First-principles data

formula	symmetry	case	method	calculated minimum direct energy gap [eV]
ordered W0.5Mo0.5S0.75Se1.25	P3m1	+0.8% biaxial strain parallel to (0001)	GGA-PBE	0.934
Ba4InNbO8	C2/m	pressurized to 6 GPa	HSE06@PBE	4.710
ordered In0.75Al0.125Ga0.125S	Amm2	+1.2% biaxial strain parallel to (010)	r²SCAN	1.125
strontium hafnium sulfide (SrHfS3)	P4mm	-	HSE06@PBE	2.216